Computed values

LDA gives a Pb-for-Ag substitution (Pb<sub>Ag</sub>) (10-fold site) in La-Ag-Zn compound LaAg<sub>9</sub>Zn<sub>3</sub> (space group P-1) (1 in 18) a DOS within ~0.4 eV of E<sub>F</sub> of 0.386 states/eV per atom. GAM gives MoSi2-type PdTi<sub>2</sub> a DOS within ~0.4 eV of E<sub>F</sub> of 0.813 states/eV per atom. PBEsol gives the Co-Ag-Cu compound CoAgCu (space group P2/m) a DOS within ~0.4 eV of E<sub>F</sub> of 0.837 states/eV per atom, a degree of spin polarisation around E<sub>F</sub> of -61.22 % and a maximum site-projected spin moment of 1.722 μB. r²SCAN gives a neutral interstitial N atom (N<sub>i</sub>) in Y-Ir-Ga compound Y<sub>2</sub>IrGa (space group P4/mmm) (32-atom cell) a DOS within ~0.4 eV of E<sub>F</sub> of 0.453 states/eV per atom.